Computed values

* La4Se3O (#221): DFT-LDA (remark: doubtful: the cell and its end members may not have kept one structure) enthalpy of mixing ΔH_mix from the Fm-3m end members LaSe and LaO 258.9 meV atom⁻¹